DFT results

At the GGA-PBE level, RbPt2Se3 in R-3m shows a formation energy of -0.7 eV per atom.